Calculated properties

r2SCAN run on rhombohedral ordered MgSe0.5S0.5 [R-3m, rhombohedral] finished: slope of the VB edge energy vs. temperature at T = 300 K in a fixed cell = 0.35 meV/K, zero-point renormalization of the valence band maximum at fixed lattice parameters = 115 meV, VBM renormalization at 300 K without thermal expansion = 178 meV
r2SCAN run on rhombohedral Y3InO6 [R-3, rhombohedral] finished: fixed-lattice dE_CBM/dT at 300 K = -0.31 meV/K, zero-point shift ΔE_CBM excluding lattice expansion = -173 meV, conduction band edge shift at 300 K (fixed lattice) = -221 meV